| Compound | Space group | System | Theory | Remark | Result |
|---|---|---|---|---|---|
| NaMoSbO5(110) slab | P21/c | Na-terminated, with O beneath, from the bulk band edges | DFT-HSE06 | - | E_vac − E_VBM 6.7 eV |
| Mg2In2Se5 | P-3m1 | Se_i | r2SCAN+rVV10 with HSE06 band edges | - | ZPL (e⁻ capture at q = +1) 0.94 eV; dFC (electron capture, initial charge state +1) 0.74 eV |
| V0.25Fe1.75O3 | R-3c | random alloy | r2SCAN+U | - | enthalpy of formation -1.8 eV atom⁻¹ |
| Ni2MnGa | I4/mmm | (001) surface, ending in MnGa over 2 Ni | DFT-r2SCAN | - | electron work function 4.1 eV |
| cubic Y2O3 | Ia-3 | Ge_Y-O_i associate | DFT-r2SCAN | Ge_Y–O_i(-1) is lower with its parts further apart | metastable (-/0) acceptor level above the valence band 1.07 eV; metastable (2-/-) double acceptor level above the valence band 3.41 eV |
| orthorhombic Fe3B(110) slab | - | FeB-terminated, with 2 Fe beneath | DFT-r2SCAN | - | change in distance of the outermost B atoms from the slab midplane on relaxation -0.11 Å; change in distance of the outermost Fe atoms from the slab midplane on relaxation -0.02 Å |
| olivine-type Ca2SiSe4 | - | Br_Se, Wyckoff site 4c, atomic coordinates 0.41, 0.25, 0.25 | r2SCAN+rVV10 with HSE06 band edges | - | emission FWHM at 300 K for hole capture in charge state 0 0.51 eV |
| KClO3 | Pnma | (011) surface, ending in O over O and Cl, from the bulk band edges | DFT-HSE06 | - | electron affinity χ 0.3 eV |
| wurtzite ZnO | - | Na_Zn-S_O associate | DFT-HSE06 | Na_Zn–S_O(+5) can rearrange into a lower defect; the host may rearrange around Na_Zn–S_O(+5); Na_Zn–S_O(+5) may not be converged | metastable (4+/5+) transition level above the valence band 1.05 eV; metastable (4+/5+) transition level below the conduction band 1.48 eV |
| Y2RhSi2 | C2/m | Mg at infinite dilution | DFT-r2SCAN | it replaces Si | E_sol at the solubility limit 0.78 eV; solute relaxation volume 8.6 Å³ per solute atom |
| alpha-AlF3 | - | Cl_F, Δμ at the growth limit of lowest defect ΔHf | r2SCAN with HSE06 band edges | - | ΔEf(q = +2) with the Fermi energy at the VBM -1.95 eV; ΔEf(q = +1) with the Fermi energy at the VBM -1.12 eV; ΔEf(q = 0) with the Fermi energy at the VBM 1.31 eV |
| Pt | Fm-3m | Re migration by the vacancy mechanism, fcc, on Pt's site, paired with a vacancy of Pt | DFT-r2SCAN | - | three-dimensional migration energy 2.88 eV; maximum saddle-point energy of jumps in which the solute moves 2.88 eV; diffusion activation energy Q 3.33 eV; monovacancy formation energy 0.58 eV; solute-vacancy binding energy (positive = attractive) 0.13 eV |
| ordered Mg0.5Hg0.5O | R-3m | Li_Hg, assuming phase equilibrium with the bulk decomposition products | r2SCAN with HSE06 band edges | further charges may be stable | midgap formation energy 2.25 eV |
| SrLaAgSeS2(011) slab | Cmcm | Ag-terminated, with S beneath, from the bulk band edges | r2SCAN+rVV10 | - | electron affinity χ 3.9 eV |
| ordered In0.5Al0.5N | Pmc21 | - | DFT-r2SCAN | - | average volume per atom 13 Å^3/atom |
| NiIrO4 | Cmmm | - | DFT-r2SCAN | - | DOS(EF) (with SOC) 0.14 per eV per atom; cohesive energy with SOC 4.70 eV atom⁻¹ |
| BaGa2Se4 | Cccm | F on Se's site, site 8l at 0.24 0.91 0, in the growth that favours it most | r2SCAN+rVV10 with HSE06 band edges | - | midgap formation energy 1.38 eV |
| Ca2ZrTiN4 | P2/m | (111) surface, ending in 2 N over Ca2ZrTi, from the bulk band edges | DFT-HSE06 | - | E_vac − E_VBM 3.6 eV |
| α-V2O5 | Pmmn | self-trapped electron polaron | r2SCAN+rVV10 | - | polaron self-trapping energy 0.14 eV; trap level below the conduction band edge 0.48 eV; energy cost of the lattice distortion 0.34 eV |
| monoclinic ZrO2 | P21/c | C_O-Vac_O associate | PBE0 | C_O–v_O(+6) may not be converged; the host may rearrange around C_O(+4) | binding energy (C_O•••• + Vac_O•• ⇌ (C_O-Vac_O)••••••, isolated defects minus complex) -0.10 eV |
| S2I2O11 | P21/c | O_i | DFT-HSE06 | - | (2+/3+) triple donor level above the valence band 0.23 eV; (2+/3+) triple donor level below the conduction band 4.10 eV; (+/2+) double donor level above the valence band 1.73 eV; (+/2+) double donor level below the conduction band 2.60 eV |
| MgInAlTe4 | I-4 | Zn_In | DFT-HSE06 | further charges may be stable | (-/0) acceptor level above the valence band 0.37 eV; (-/0) acceptor level below the conduction band 1.82 eV |
| Ba2InAlO5 | P63/mmc | O migration by the vacancy mechanism, charge: -2, path: the easiest | r2SCAN on a learned potential's paths | - | diffusion barrier 0.55 eV |
| HgGa4P4Se | R3m | Se_P, at (0, 0, 0.05) on Wyckoff site 3a, growth optimized to form this defect | r2SCAN with HSE06 band edges | further charges may be stable | ΔEf(q = +1) with the Fermi energy at the VBM -0.17 eV; ΔEf(q = -1) with the Fermi energy at the VBM 2.96 eV |
| 4H-SiC | P63mc | Ge on Si's site next to vanadium (V, which isn't a vacancy) on Si's site | DFT-r2SCAN | - | binding energy (Ge_Si× + V_Si• ⇌ (Ge_Si-V_Si)•, isolated defects minus complex) 0.02 eV; binding energy (Ge_Si× + V_Si× ⇌ (Ge_Si-V_Si)×, isolated defects minus complex) 0.01 eV; binding energy (Ge_Si× + V_Si′ ⇌ (Ge_Si-V_Si)′, isolated defects minus complex) -0.03 eV |
| K3(CO3)F(11-20) slab | R-3c | terminated by 2 K, with O beneath, from the bulk band edges | DFT-HSE06 | - | E_vac − E_VBM 4.7 eV |
| CaPdP2O7 | Imma | (001) surface, ending in half a plane of Pd over 2 O | DFT-r2SCAN | - | azimuthally averaged tensile surface stress 2.3 N/m |
| Na5Pr4Si4O16F | I-4 | O vacancy, site 8g at 0.2 0.77 0.05 | DFT-HSE06 | further charges may be stable; 4f levels left out | (0/2+) transition level above the valence band 3.72 eV; (0/2+) transition level below the conduction band 2.52 eV |
| Fe2(SO4)3(0001) slab | R-3 | Fe-terminated, with 3 O beneath | r2SCAN+U | - | γ_surf 0.9 J/m^2 |
| Ti2C | Fd-3m | dilute Au solute | DFT-r2SCAN | it replaces Ti; with a chemical potential of 0.0 eV for the replaced atom | solution energy relative to the elemental solute 2.61 eV |
| Bi12TiO20 | I23 | F on O's site, site 8c at 0.19 0.19 0.19 | r2SCAN with HSE06 band edges | - | (-/+) transition level above the valence band 3.31 eV; (-/+) transition level below the conduction band 0.22 eV |
| orthorhombic SrCuO2 | - | - | DFT-r2SCAN | - | enthalpy of formation -1.9 eV atom⁻¹ |